When the gas-phase ligand-exchange reaction WF₆ + AlH(CH₃)₂ → WHF₅ + Al(CH₃)₂F is calculated with PBE0-D3(BJ)//ωB97X-D3(BJ) (remark: not checked against measurements), the H(products) − H(reactants) at 298 K is -21.7 kJ/mol. We ran ωB97M(2)//PBE0-D3(BJ) on the gas-phase reaction Mg(iPr-amd)2 + HF → MgF(iPr-amd) + HiPr-amd (iPr-amd: N,N'-diisopropylacetamidinato) (remark: not checked against measurements) and found that its molar enthalpy of reaction, Δ_rH_m, at 298 K is -6.9 kJ/mol. When the gas-phase reaction BH2OCH(CH2N(CH3)2)(CH3) → BH2OCH(CH2NCH3)(CH3) + CH3 is calculated with RPBE//PBE0-D3(BJ) (remark: not checked against measurements), the 298 K enthalpy of reaction is 213.6 kJ/mol. When the gas-phase reaction TiCl₄ + HCOOH → Ti(HCOO)Cl₃ + HCl is calculated with PW6B95-D3(BJ)//ωB97X-D3(BJ) (remark: the same calculation in ωB97M-V missed its lab check on transition metals' reaction enthalpies), the H(products) − H(reactants) at 298 K is 22.2 kJ/mol. We ran PBE0-D3(BJ) on the gas-phase reaction Fe(acac)3 + NH3 → Fe(NH2)(acac)2 + Hacac (acac: acetylacetonato) (remark: not checked against measurements; a ground state's spin is unsure) and found that its molar enthalpy of reaction, Δ_rH_m, at 298 K is 85.9 kJ/mol and its entropy of reaction, ΔS_rxn (T = 298 K, P = 1 bar) is 58 J/(mol K). When the gas-phase reaction SiBr3CH3 → SiBr3 + CH3 is calculated with ωB97M(2)//PBE0-D3(BJ) (remark: not checked against measurements), the 298 K enthalpy of reaction is 385.0 kJ/mol. We ran ωB97M-V//ωB97X-D3(BJ) on the gas-phase ligand exchange Co(CH2CHCH2)(CO)3 + Zn(C2H5)2 → Co(C2H5)(CO)3 + Zn(CH2CHCH2)(C2H5) (remark: not checked against measurements) and found that its H(products) − H(reactants) at 298 K is 80.5 kJ/mol, its reaction Gibbs free energy (T = 100 °C, p = 1 bar) is 75.0 kJ/mol, its reaction Gibbs free energy (T = 200 °C, p = 1 bar) is 73.6 kJ/mol, its reaction Gibbs free energy (T = 300 °C, p = 1 bar) is 72.2 kJ/mol and its reaction Gibbs free energy (T = 400 °C, p = 1 bar) is 70.8 kJ/mol. When the gas-phase reaction SiH3I → SiH3 + I is calculated with ωB97M(2)//PBE0-D3(BJ) (remark: not checked against measurements), the 298 K enthalpy of reaction is 308.7 kJ/mol.